Computed values

## O transport along the (11-23)/[1-100] symmetric tilt grain boundary in hexagonal close-packed Ru
PBEsol results
remark: the same calculation in r2SCAN missed its lab check
segregation energy from its most stable site in bulk Ru (negative if bound): -1.89 eV